Within GGA-PBEsol, Ti6InGaN2 (Fm-3m, cubic) (remark: doubtful: the cell and its end members may not have kept one structure) is found to have a mixing energy relative to Ti3InN and Ti3GaN in the Pm-3m structure of 7.618 meV/atom.